Calculated properties

m-HfO2 (010) slab in vacuum (P21/c, 6 cation layers), 2 N substituted for 3 O, 1× per 26 Å² surface cell on each side by r2SCAN+rVV10 (remark: not checked against measurements) => surface stress along the 5.09 Å cell edge (tensile positive) -0.93 N/m, in-plane surface stress normal to the 5.09 Å lattice vector (positive = tensile) 1.61 N/m, magnitude of the surface shear stress along the 5.09 Å cell edge 0.99 N/m